Simulation summary

When Sr3Ni2H9 [I4/mmm, #139] is calculated with r²SCAN (remark: the crystal is unstable), the energy to give off H2 is -2.07 eV per molecule.